First-principles data

first transition state in the aqueous cleavage of the Ge-F bond of [GeF4-F]⁻ by OH⁻, 3 further explicit waters, etchant at 1 mol/L, associative path; at this point: Ge-O forms and H transfer by ωB97M-V/SMD//B3LYP-D4 (remark: continuum solvation is poor at so high a charge) -> Ge-F Wiberg bond order (bond to the leaving group) 0.61, intrinsic atomic orbital charge on the central Ge 1.96 e, intrinsic atomic orbital charge on the leaving F -0.58 e, Ge-O Wiberg bond order (forming bond) 0.03
the first intermediate in the aqueous cleavage of the Ge-F bond of Ge(OH)3-F by water, 3 further explicit waters, in pure water, associative path; at this point: adduct by ωB97M-V/SMD//B3LYP-D4 -> Ge-F Wiberg bond order (bond to the leaving group) 0.50, intrinsic atomic orbital charge on the central Ge 1.78 e, intrinsic atomic orbital charge on the leaving F -0.64 e